- wurtzite aluminum phosphide: LDA heat of formation -0.63 eV atom⁻¹ [measured: AlP (F-43m): formation enthalpy -166.5 kJ/mol, or -0.8628 eV/atom (single crystal, 298 K)]